crystal & case & functional & remark & ΔBE(Ga 2p) relative to the Ga mean in the defect-free film [eV] \\
\hline
amorphous indium gallium zinc oxide with an atomic ratio of In:Ga:Zn = 1:3:2 & Ga atom (with a share of the trapped electrons; neighbours O at 1.87, 1.98 and 1.99 Å; nearest metal Ga at 2.53 Å; 1.4 Å from the defect) at an O vacancy (charge 0; the missing O was bonded to 3 Ga; nearest metals Ga at 1.4 Å, Ga at 1.6 Å, Ga at 3.3 Å, Zn at 3.3 Å and Zn at 3.3 Å) & HSE06 ΔSCF on r²SCAN geometries & not checked against measurements; a learned potential made the glass & -0.38 \\